Computed values

low-cristobalite SiO2 (101) facet terminated by single silanols at 4.9/nm², Cl atom (in Cl3H2NTa; bonded to Ta; accepting an H bond from O; one of 3 alike) of the adsorbed product of the step O-TaCl4* + NH3 → O-TaCl3(NH2)* + HCl (earlier: TaCl5 binds at O-H and loses Cl as HCl), adsorbed at an areal density of 0.61/nm² by PBEsol ΔSCF on r2SCAN+rVV10 geometries (remark: its lab check passed, but had no case like this; the product may have lower forms) -> BE(Cl 2p3/2) relative to E_vac of the surface prior to adsorption (single-line experimental calibration) 204.61 eV